Computed values

crystal & space group & system & method & remark & result \\
\hline
copper alloyed with 0.23% zirconium (Σ5(100) twist GBs, grain size d = 30 nm) & - & - & PBE & - & E$_a$ of the host metal in the covered GB 1.01 eV; ΔE (segregation) -0.976 eV \\
Li2PtSb & F-43m & (110) surface & r2SCAN+rVV10 & - & electron work function 4.15 eV \\
NbSn$_3$ & Cmce, No. 64 & - & r2SCAN+rVV10 & - & enthalpy of formation 0.02 eV atom⁻¹ \\
BiSbBr$_4$Cl$_2$ & C2, No. 5 & - & optB86b-vdW & - & computed minimum direct energy gap 2.40 eV \\
TbFe2Si2 (1 0 5) & No. 139 & - & r2SCAN & - & specific surface energy 1.85 J m-2 \\
YbRhIn$_2$ & Cmcm, No. 63 & - & r2SCAN & - & enthalpy of formation -0.67 eV atom⁻¹ \\
Tl$_3$GaS$_3$ & P2$_1$/c, No. 14 & - & optB86b-vdW & - & volumetric mass density 6.91 g/cc; energy relative to competing phases 19 meV/atom \\
Y2Fe2Br & P-6m2 & - & PBE & - & volumetric mass density 5.56 g/cc; energy relative to competing phases -56 meV/atom; energy of cohesion 4.54 eV atom⁻¹; total density of states (TDOS) at E$_F$ 0.67 per eV per atom \\
Ca$_2$NdMg$_4$Ge$_4$ & Immm, No. 71 & - & PBEsol & 4f moments left out & net magnetization 0.00 Bohr magnetons per atom \\
Cs5GdO4 & Cm & - & r2SCAN & - & enthalpy of formation -1.80 eV atom⁻¹ \\
NC–Si–NH–Si(O)–Cl surface dimer under −1% strain & - & - & PBE & - & sum of the strain and steric energies 1.17 eV per dimer; ionisation potential 6.43 eV \\
WS2, doped with 10^20.6 cm⁻³ Nb, grown at 1100 °C with anion share 0.8 & - & - & HSE06 defect energies with mass action & - & log₁₀ of the free-hole density n$_h$ in cm⁻³ 20.60; supersaturation (μ − μ$_{sat}$) -0.0411 eV \\
KAcMo$_2$O$_8$ & I$\bar{4}$, No. 82 & - & r2SCAN & - & volume 15.5 A^3/atom \\
Nd3BiO4Cl4 & Pmm2 & - & r2SCAN & 4f moments left out & net magnetization 0.00 Bohr magnetons per atom \\
Cu$_2$O doped to 10^18.5 cm⁻³ with lithium and grown at 1100 °C with the anion chemical potential a fraction 0.3 of the way from the anion-poor to the anion-rich limit & - & - & HSE06 with PBEsol spin-orbit and vibrational shifts & - & acceptor ionisation energy 0.145 eV \\
Cs$_3$Br$_2$ & R$\bar{3}$m, No. 166 & - & vdW-DF3-opt2 & - & net magnetization 0.00 Bohr magnetons per atom \\
Si: silicon with 1 B, 1 O and 1 H added, and 2 Si removed, structure 755b83 & - & - & our DFT code (PBEsol) & - & energy referenced to the starting point -0.27 eV \\
CsLiWO4 & C2221 & - & r2SCAN & - & enthalpy of formation -2.42 eV atom⁻¹ \\
wurtzite BAs & P63mc & - & r2SCAN & - & net magnetization 0.00 Bohr magnetons per atom \\
AlN: AlN with 2 Ge added, and 2 Al and 1 N removed, in charge state +1, structure 4d89af & - & - & our DFT code (PBEsol) & - & energy referenced to the starting point -1.28 eV \\
YBi$_2$O$_4$Br & P4/mmm, No. 123 & - & HSE06 & - & computed energy band gap 2.29 eV \\
GaSb incorporating 40% AlSb and 10^19.33 germanium atoms per cm³, grown at 700 °C with anion share 0 under a hydrogen pressure of 10^−3 bar and subsequently heat-treated at 350 °C & - & - & VASP (PBEsol with hybrid band edges) & in holes, at the solubility limit & common logarithm of the doping limit per cubic centimetre 19.95 \\
Sr$_2$MnFeO$_6$ & Fm$\bar{3}$m, No. 225 & - & r2SCAN & - & volumetric mass density 5.68 g/cc; energy relative to competing phases 34 meV/atom; energy of cohesion 5.27 eV atom⁻¹; total density of states (TDOS) at E$_F$ 0.10 per eV per atom \\
RbPrS$_2$ & R$\bar{3}$m, No. 166 & - & HSE06 & 4f levels left out & computed energy band gap 3.06 eV \\
ThOs & Cmcm, No. 63 & (010)-oriented surface & r2SCAN+rVV10 & - & specific surface energy 1.29 J m-2 \\
ZrCuAu$_2$ & Fm$\bar{3}$m, No. 225 & - & r2SCAN & - & net magnetization 0.00 Bohr magnetons per atom \\
CaYPd6 & P4/mmm & - & r2SCAN & - & enthalpy of formation -0.70 eV atom⁻¹ \\
ZnBeO$_2$ & Pna2$_1$, No. 33 & - & r2SCAN+rVV10 & - & effective hole mass m$_h$* along the direction of largest mass 3.76 m_e; vertical energy spacing from the valence band edge to the next band below 0.05 eV; smallest vertical gap to the next band up among states near the conduction band edge 3.40 eV; minimum splitting between the top two valence bands near the VBM 0.00 eV; energy separation between the CBM and the opposite-spin conduction band edge 0.00 eV; magnitude of the exchange splitting of the valence band edge 0.00 eV \\
YAlO$_3$ & Pnma, No. 62 & - & DD-r2SCANH with spin-orbit coupling & - & energy by which the lowest direct gap exceeds the band gap with the DD-r2SCANH functional 0.00 eV \\
PdCuZn$_2$ & Pmmn, No. 59 & - & r2SCAN & - & volume 13.3 A^3/atom \\
PbHgF4 & Fddd & - & r2SCAN & - & volume 15.7 A^3/atom \\
Ca$_2$(PO$_4$)I & Pbcm, No. 57 & - & r2SCAN & - & computed energy band gap 4.69 eV \\